compound & system & functional & remark & n(gauche) for the tail bonds [per cell] & average number of bonds formed with the substrate [per molecule] & bond length ⟨r(O_mol–Sn_surf)⟩ [angstrom] \\
\hline
bare rutile SnO2(110) & ordered monolayer of the phosphonic acid C8H19O3P (R-PO(OH)2 → RPO3H* + H*, R = octyl, H* on a surface anion), 4.66 molecules per nm², 2 per cell & rev-vdW-DF2 & sensitive to the slab's thickness; not every molecule is bonded to the surface; a proton has passed between the heads, so the equation gives their average form & 0 & 1 & 2.09 \\